{"compound": "hexagonal Nb5MoN6", "space_group": "#187", "system": "+1.6% biaxial strain parallel to (0001)", "method": "rSCAN", "calculated band gap Eg [eV]": 0.00}
{"compound": "GeSiO4", "space_group": "Cmmm", "method": "PBE0@PBE", "calculated band gap Eg [eV]": 5.81}
{"compound": "Na2GeO3", "space_group": "Cmc21", "method": "HSE06@PBE", "calculated band gap Eg [eV]": 4.85}
{"compound": "monoclinic Bi2Sb2Se3STe2", "space_group": "#6", "method": "PBE+D3(BJ)", "calculated band gap Eg [eV]": 0.51}